Simulation summary

| Crystal | Symmetry | Case | Method | Result |
|---|---|---|---|---|
| CmCl3 | P63/m | - | HSE06 | maximum spin magnetic moment on a single atom 6.782 μB |
| Zr4N2O5 | I4cm | +2% biaxial strain in the (110) plane | rev-vdW-DF2 | theoretical bandgap 2.32 eV |